Simulation summary

Al (space group Fm-3m), randomly placed Zr atoms on Al sites, 2.9 per 100 lattice sites by PBEsol => minimum interatomic distance r<sub>min</sub> for Zr-Zr pairs 2.94 Å, minimum interatomic distance r<sub>min</sub> for Zr-Al pairs 2.82 Å, minimum interatomic distance r<sub>min</sub> for Al-Al pairs 2.77 Å